Simulation summary

Q: What does WC give for Zr3Si3N8 (space group Pm) (remark: doubtful)?
A: The orientationally averaged effective hole mass (harmonic average) is 1.456 m0.

Q: What does PW91 give for Li2Pt4BiAsO8 (space group P4mm)?
A: The orientationally averaged effective hole mass (harmonic average) is 0.588 m0.

Task: estimate the r²SCAN result for MgCdZnO3 (space group Cm) (+1.5% biaxial strain in the (001) plane, other dimensions held) (remark: doubtful).
Answer: orientationally averaged effective hole mass (harmonic average) 0.825 m0

Task: estimate the WC result for BaSrZr2O6 (space group Fm-3m) (remark: doubtful).
Answer: orientationally averaged effective hole mass (harmonic average) 1.199 m0

Task: estimate the r²SCAN result for YSc2N3 (space group Cmcm) (uniaxial strain ∥ [010]: -1.5%).
Answer: orientationally averaged effective hole mass (harmonic average) 0.363 m0, E(ε) − E(0) 0.841 meV/atom and applied uniaxial stress (σ > 0 for tension) -1.163 GPa

Task: estimate the PBE+D3(BJ) result for ordered Mg0.25Cd0.25Zn0.5S (space group P3m1) (uniaxial strain ∥ [11-20]: +0.75%).
Answer: orientationally averaged effective hole mass (harmonic average) 0.548 m0, E(ε) − E(0) 0.260 meV/atom and applied uniaxial stress (σ > 0 for tension) 0.526 GPa

Q: What does revPBE+D3(BJ) give for Cu2PbO2 (space group C2/c) (remark: doubtful)?
A: The orientationally averaged effective hole mass (harmonic average) is 1.758 m0.

Q: What does GGA-PBEsol give for MgCd3Zn3Se7 (space group R3m)?
A: The orientationally averaged effective hole mass (harmonic average) is 0.236 m0.

Task: estimate the WC result for rutile GeO2 (space group P42/mnm) (+0.8% uniaxial strain along [100]).
Answer: orientationally averaged effective hole mass (harmonic average) 1.499 m0, E(ε) − E(0) 0.220 meV/atom and applied uniaxial stress (σ > 0 for tension) 1.076 GPa

Q: What does GGA-PBE give for NaZnHCl2 (space group Pmmm)?
A: The orientationally averaged effective hole mass (harmonic average) is 1.266 m0.

Q: What does GGA-PBE give for SiO2 (space group I-4) (remark: doubtful)?
A: The orientationally averaged effective hole mass (harmonic average) is 4.012 m0.

Q: What does WC give for ordered Zr0.5Hf0.5O2 (space group P-4m2) (lattice fixed to that of ZrTiO4) (remark: doubtful)?
A: The orientationally averaged effective hole mass (harmonic average) is 1.191 m0.

Q: What does GGA-PBEsol give for ordered Rb0.5Li0.5TaO3 (space group R3m)?
A: The orientationally averaged effective hole mass (harmonic average) is 1.546 m0.

Q: What does BLYP give for Mg2SSe (space group P3m1) (at 4 GPa)?
A: The orientationally averaged effective hole mass (harmonic average) is 0.682 m0.

Q: What does GGA-PBEsol give for ordered Cd0.875Zn0.125Se (space group P3m1)?
A: The orientationally averaged effective hole mass (harmonic average) is 0.164 m0.

Q: What does r²SCAN give for ordered Ba3Si0.5Ge0.5O5 (space group I-42m) ((110) plane strained biaxially by +1%, remaining dimensions unchanged) (remark: doubtful)?
A: The orientationally averaged effective hole mass (harmonic average) is 1.240 m0.